Computed values

Formula & Space group & Theory & Remark & Result \\
\hline
Nb$_3$Rh$_{11}$Cu$_4$ & Cmmm, no. 65 & r2SCAN & - & bulk elastic modulus 238 GPa \\
Nb$_{12}$O$_{29}$ & C2/m, no. 12 & r2SCAN & the magnetic order is undecided & largest atom-resolved magnetic moment 0.10 μB; saturation magnetization 0.03 T; magnitude of the spin polarisation P at the Fermi energy 57 %; energy change from FM to the most stable non-FM ordering 7 meV per magnetic atom \\